When Ca3Ag2Zn7 in R-3m is calculated with DFT-r2SCAN, the NN Zn–Zn separation is 2.70 Å, the first-neighbor distance r(Ag–Zn) is 2.71 Å, the first-neighbor distance r(Ca–Ag) is 3.15 Å and the first-neighbor distance r(Ca–Zn) is 3.15 Å.